surface of amorphous InGaZnO₄, initially clean, on which O atoms at an areal density of 1.7 nm⁻² have each been replaced with 2 F, reaction O(surface) + 2 HF(g) → 2 F(surface) + H2O(g), A = 1.16 nm² per surface cell by RPBE//r²SCAN+rVV10 (remark: not checked against measurements; one patch of a glass that a learned potential made) -> cumulative average reaction energy up to this coverage, starting from zero -1.41 eV, mean energy of reaction for raising the coverage from 0.9 per nm² to this value -1.65 eV
the reaction Al(C2H5)3Br* → Al(C2H5)3* + Br* on Al-terminated γ-TiAl(110) by harmonic transition-state theory on RPBE//rev-vdW-DF2 -> 200 °C forward rate constant, log10(k/s⁻¹) 8.4, 300 °C forward rate constant, log10(k/s⁻¹) 9.3, 400 °C forward rate constant, log10(k/s⁻¹) 9.8, log10 of the site-normalized backward rate constant in s⁻¹ at unit coverages, 300 °C 12.2
single Au atom on suspended pristine single-layer h-BN, 6% biaxial tension applied, at its landing site by r²SCAN+rVV10 -> q_Bader(Au) -0.13 e, site-projected moment of Au (Hirshfeld scheme) 0.80 μB, M_tot 1 μB, shortest Au–N interatomic distance 2.33 angstrom
gas-phase dissociative electron attachment e⁻ + Ru(cod)(CO)2 → Ru(cod)(CO)⁻ + CO, cod: 1,5-cyclooctadiene by ωB97M-V//ωB97X-D3(BJ) (remark: not checked against measurements) -> reaction threshold energy from thermochemistry at 0 K 0.87 eV